{"formula": "Sr2FeNbO6", "sg": "C2/m, monoclinic", "xc": "HSE", "remark": "not the ground state", "shortest distance from Fe to its first shell of neighbours [Å]": 2.015, "longest distance from Fe to its first shell of neighbours [Å]": 2.016}
{"formula": "Fe7Al2", "sg": "P-3m1", "xc": "GGA-PBEsol", "remark": "doubtful", "shortest distance from Fe to its first shell of neighbours [Å]": 2.331}
{"formula": "Ti4NbMo3Fe4", "sg": "P2/m", "xc": "r²SCAN", "shortest distance from Fe to its first shell of neighbours [Å]": 2.438, "longest distance from Fe to its first shell of neighbours [Å]": 3.040}
{"formula": "ScFe5", "sg": "P6/mmm, hexagonal", "case": "+4.5% shear strain between [1-100] and [11-20]", "xc": "r²SCAN", "remark": "doubtful", "shortest distance from Fe to its first shell of neighbours [Å]": 2.418}